| formula | case | functional | remark | result |
|---|---|---|---|---|
| amorphous oxide of Ga and Zn in the atomic ratio 2:1 | O atom (neighbours Ga at 1.84 Å (which has 5 O), Ga at 1.85 Å (4 O), Ga at 1.86 Å (4 O)), melt-quench model no. 3, without defects, 1 eV smearing, energy calibration from the experimental ZnO peak position | LAK with a full core hole on r2SCAN geometries | such values missed their lab check; a learned potential made the glass | O K-edge XANES onset energy at σ = 0.25 Mb 533.64 eV; O K-edge XAS centroid (528–548 eV) 538.83 eV; O K-edge XANES peak energy (peak 1 of 3) 536.7 eV; O K-edge NEXAFS peak energy (2nd peak out of 3) 539.1 eV; photon energy at the 3rd of 3 O K-edge absorption maxima 544.8 eV |
| InGaZnO4 in a low-density amorphous state at 5.24 g/cm³ | O atom (neighbours Zn at 1.81 Å (which has 3 O), Ga at 1.84 Å (4 O), In at 2.07 Å (4 O); 2.31 Å from the defect) at an O vacancy (charge +2; the missing O was bonded to 2 In and 2 Zn; nearest metals In at 2.4 Å, Zn at 2.4 Å, Zn at 2.5 Å, In at 2.7 Å and Ga at 3.4 Å), spectrum broadened by 1 eV, photon energies calibrated using the experimental ZnO peak | LAK with a full core hole on r2SCAN geometries | such values missed their lab check; a learned potential made the glass | O K-edge XANES onset energy at σ = 0.25 Mb 532.33 eV; O K-edge XAS centroid (528–548 eV) 538.60 eV; O K-edge XANES peak energy (peak 1 of 3) 533.6 eV; O K-edge NEXAFS peak energy (2nd peak out of 3) 535.6 eV; photon energy at the 3rd of 3 O K-edge absorption maxima 546.8 eV |
| non-crystalline In–Ga–Zn oxide with [In]:[Ga]:[Zn] = 2:3:1 | O atom (neighbours Ga at 1.84 Å (which has 4 O), In at 2.06 Å (6 O), Zn at 2.07 Å (5 O)), quenched sample #5, defects: none, rearranged to lower energy, broadening: 1 eV, energy calibration: measured ZnO peak | r2SCAN with half a core hole | such values missed their lab check; a learned potential made the glass | O K-edge XANES onset energy at σ = 0.25 Mb 531.80 eV; O K-edge XAS centroid (528–548 eV) 539.01 eV; O K-edge XANES peak energy (peak 1 of 4) 534.2 eV; O K-edge NEXAFS peak energy (2nd peak out of 4) 537.5 eV; photon energy at the 3rd of 4 O K-edge absorption maxima 544.3 eV; energy of the 4th of 4 peaks in the oxygen K-edge X-ray absorption spectrum 546.5 eV |
| non-crystalline In–Ga–Zn oxide with [In]:[Ga]:[Zn] = 1:3:2 | O atom (neighbours Ga at 1.82 Å (which has 4 O), Zn at 2.04 Å (5 O), In at 2.11 Å (6 O)), melt-quench model no. 5, without defects, 1 eV smearing, energy calibration from the experimental ZnO peak position | LAK with a full core hole on r2SCAN geometries | such values missed their lab check; a learned potential made the glass | O K-edge XANES onset energy at σ = 0.25 Mb 531.86 eV; O K-edge XAS centroid (528–548 eV) 538.60 eV; O K-edge XANES peak energy (peak 1 of 4) 533.6 eV; O K-edge NEXAFS peak energy (2nd peak out of 4) 536.8 eV; photon energy at the 3rd of 4 O K-edge absorption maxima 541.4 eV; energy of the 4th of 4 peaks in the oxygen K-edge X-ray absorption spectrum 547.1 eV |
| non-crystalline In–Ga–Zn oxide with [In]:[Ga]:[Zn] = 3:2:1 | O atom (of a hydroxyl; neighbours Ga at 1.99 Å (which has 5 O), In at 2.25 Å (6 O), In at 2.28 Å (6 O); H at 1.008 Å; 1.01 Å from the defect) at interstitial H (charge +1; as a hydroxyl; nearest metals In at 2.6 Å, In at 2.6 Å, Ga at 2.6 Å, Ga at 2.7 Å and In at 3.0 Å), spectrum broadened by 1 eV, photon energies calibrated using the experimental ZnO peak | r2SCAN with half a core hole | such values missed their lab check; a learned potential made the glass | O K-edge XANES onset energy at σ = 0.25 Mb 533.13 eV; O K-edge XAS centroid (528–548 eV) 540.24 eV; O K-edge XANES peak energy (peak 1 of 2) 535.4 eV; O K-edge NEXAFS peak energy (2nd peak out of 2) 541.1 eV |
| amorphous In-Zn oxide (In:Zn = 5:1) | O atom (of a hydroxyl; neighbours In at 2.27 Å (which has 5 O), In at 2.39 Å (6 O), In at 2.43 Å (6 O); H at 0.976 Å; 0.98 Å from the defect) at interstitial H (charge +1; as a hydroxyl; nearest metals In at 2.4 Å, In at 2.5 Å, In at 2.6 Å, In at 2.8 Å and In at 3.3 Å), 1 eV broadening, energy scale calibrated to ZnO's measured peak | LAK with a full core hole on r2SCAN geometries | such values missed their lab check; a learned potential made the glass | O K-edge XANES onset energy at σ = 0.25 Mb 533.05 eV; O K-edge XAS centroid (528–548 eV) 538.75 eV; O K-edge XANES peak energy (peak 1 of 2) 535.7 eV; O K-edge NEXAFS peak energy (2nd peak out of 2) 539.0 eV |
| amorphous In-Ga-Zn oxide (In:Ga:Zn = 2:1:3) | O atom (neighbours Ga at 1.84 Å (which has 4 O), Zn at 2.00 Å (4 O), In at 2.14 Å (6 O), In at 2.36 Å (6 O)), defect-free, quenched sample 5, 1 eV broadening, energy scale calibrated to ZnO's measured peak | r2SCAN with a full core hole | such values missed their lab check; a learned potential made the glass | O K-edge XANES onset energy at σ = 0.25 Mb 532.29 eV; O K-edge XAS centroid (528–548 eV) 538.40 eV; O K-edge XANES peak energy (peak 1 of 3) 534.2 eV; O K-edge NEXAFS peak energy (2nd peak out of 3) 537.9 eV; photon energy at the 3rd of 3 O K-edge absorption maxima 540.9 eV |
| amorphous oxide of Ga and Zn in the atomic ratio 1:2 | O atom (neighbours Ga at 1.89 Å (which has 4 O), Ga at 1.90 Å (4 O), Zn at 1.97 Å (4 O)), melt-quench model no. 5, without defects, 1 eV smearing, energy calibration from the experimental ZnO peak position | LAK with a full core hole on r2SCAN geometries | such values missed their lab check; a learned potential made the glass | O K-edge XANES onset energy at σ = 0.25 Mb 532.43 eV; O K-edge XAS centroid (528–548 eV) 538.57 eV; O K-edge XANES peak energy (peak 1 of 2) 535.4 eV; O K-edge NEXAFS peak energy (2nd peak out of 2) 541.6 eV |